Calculated properties

low-density amorphous InGaZnO$_4$ (5.24 g/cm³), O atom (bonded to 2 Ga and 2 Zn; to 2 Ga and 1 Zn without the defect; 2.75 Å from the defect) at an O vacancy holding two H (charge +2; as one H on metal and a hydroxyl; the missing O was bonded to 2 In and 2 Zn; nearest metals In at 2.0 Å, In at 2.2 Å, Zn at 2.2 Å, Zn at 2.3 Å and Ga at 3.4 Å) by HSE06 on r2SCAN geometries (remark: such values missed their lab check; a learned potential made the glass) => quadrupole coupling C_Q of ¹⁷O 3.50 MHz